Computed values

monoclinic LaPa3N6 in #11 was studied in DFT-r2SCAN, where its electrons per atom (filled shells, Pa 5f) equals 1.6, its band centre from the valence band top (filled shells, Pa 5f) equals -1.45 eV, its electrons per atom (filled shells, N 2p) equals 3.8 and its band centre from the valence band top (filled shells, N 2p) equals -1.93 eV.

Within r²SCAN+U, triclinic ScAlV2O6 in #1 is found to have an electrons per atom (filled shells, Sc 3d) of 1.2, a band centre from the valence band top (filled shells, Sc 3d) of -4.77 eV, an electrons per atom (filled shells, Al 3p) of 0.6, a band centre from the valence band top (filled shells, Al 3p) of -5.80 eV, an electrons per atom (filled shells, V 3d) of 3.1 and a band centre from the valence band top (filled shells, V 3d) of -2.47 eV.

Within DFT-r2SCAN, tetragonal Cu3FeS4 in #121 is found to have an electrons per atom (filled shells, Cu 3d) of 9.6, a band centre from the Fermi level (filled shells, Cu 3d) of -2.47 eV, an electrons per atom (filled shells, Fe 3d) of 6.2, a band centre from the Fermi level (filled shells, Fe 3d) of -3.84 eV, an electrons per atom (filled shells, S 3p) of 4.9 and a band centre from the Fermi level (filled shells, S 3p) of -3.66 eV.

cubic LiSbF4 in #198 was studied in DFT-r2SCAN, where its electrons per atom (filled shells, Sb 5s) equals 1.6, its band centre from the valence band top (filled shells, Sb 5s) equals -4.81 eV, its electrons per atom (filled shells, Sb 5p) equals 1.2, its band centre from the valence band top (filled shells, Sb 5p) equals -3.57 eV, its electrons per atom (filled shells, F 2p) equals 5.7 and its band centre from the valence band top (filled shells, F 2p) equals -3.02 eV.

wurtzite-derived orthorhombic ZnSnN2 in #33 was studied in DFT-r2SCAN, where its electrons per atom (filled shells, N 2p) equals 4.5 and its band centre from the valence band top (filled shells, N 2p) equals -2.94 eV.

Within DFT-r2SCAN, tetragonal Ba2Ag3In4Ga in #115 is found to have an electrons per atom (filled shells, In 5p) of 2.4, a band centre from the Fermi level (filled shells, In 5p) of -2.24 eV, an electrons per atom (filled shells, Ga 4s) of 1.2, a band centre from the Fermi level (filled shells, Ga 4s) of -6.13 eV, an electrons per atom (filled shells, Ga 4p) of 2.4 and a band centre from the Fermi level (filled shells, Ga 4p) of -2.78 eV.

Within r²SCAN+rVV10, triclinic C18H14N4O2 in #2 is found to have an electrons per atom (filled shells, N 2p) of 3.6 and a band centre from the valence band top (filled shells, N 2p) of -4.81 eV.

triclinic C14H16N4O3 in #2 was studied in r²SCAN+rVV10, where its electrons per atom (filled shells, N 2p) equals 3.3 and its band centre from the valence band top (filled shells, N 2p) equals -4.31 eV.

K2Cu(C2O4)2·4H2O in P21/c was studied in r²SCAN+U+rVV10, where its electrons per atom (filled shells, K 3p) equals 6.0, its band centre from the valence band top (filled shells, K 3p) equals -10.87 eV, its electrons per atom (filled shells, Cu 3d) equals 9.2, its band centre from the valence band top (filled shells, Cu 3d) equals -3.32 eV, its electrons per atom (filled shells, H 1s) equals 0.4 and its band centre from the valence band top (filled shells, H 1s) equals -6.63 eV.

triclinic InAsO4·H2O in #2 was studied in DFT-r2SCAN, where its electrons per atom (filled shells, In 5s) equals 0.5, its band centre from the valence band top (filled shells, In 5s) equals -5.63 eV, its electrons per atom (filled shells, In 5p) equals 0.7, its band centre from the valence band top (filled shells, In 5p) equals -3.83 eV, its electrons per atom (filled shells, H 1s) equals 0.4 and its band centre from the valence band top (filled shells, H 1s) equals -6.90 eV.

Within DFT-r2SCAN, hexagonal Sc2Pt12Ge7 in #174 is found to have an electrons per atom (filled shells, Ge 4p) of 2.9 and a band centre from the Fermi level (filled shells, Ge 4p) of -4.91 eV.

tetragonal BaAu2Si in #122 was studied in DFT-r2SCAN, where its electrons per atom (filled shells, Ba 5p) equals 6.0, its band centre from the Fermi level (filled shells, Ba 5p) equals -14.29 eV, its electrons per atom (filled shells, Au 5d) equals 9.7, its band centre from the Fermi level (filled shells, Au 5d) equals -4.93 eV, its electrons per atom (filled shells, Si 3p) equals 3.6 and its band centre from the Fermi level (filled shells, Si 3p) equals -2.73 eV.

Within r²SCAN+rVV10, triclinic C4H8ClN5 in #2 is found to have an electrons per atom (filled shells, Cl 3p) of 5.7 and a band centre from the valence band top (filled shells, Cl 3p) of -0.33 eV.

Within DFT-r2SCAN, ScAgZnSn in Pmmm is found to have an electrons per atom (filled shells, Sn 5s) of 1.6, a band centre from the Fermi level (filled shells, Sn 5s) of -7.58 eV, an electrons per atom (filled shells, Sn 5p) of 3.4 and a band centre from the Fermi level (filled shells, Sn 5p) of -2.93 eV.